DFT results

1. cubic La2FeGa6 in Fm-3m: r2SCAN field gradient Vzz (La) 0.00 ×10²¹ V/m², field gradient Vzz (Fe) 0.00 ×10²¹ V/m², field gradient Vzz (Ga) -0.12 ×10²¹ V/m², field gradient's asymmetry (Ga) 0.00, quadrupole coupling size (Ga) 0.493 MHz, highest NQR line (Ga) 0.246 MHz
2. rhombohedral Tl4CeY3Se8 in R-3m: r2SCAN+rVV10 field gradient Vzz (Y) 1.08 ×10²¹ V/m², field gradient's asymmetry (Y) 0.50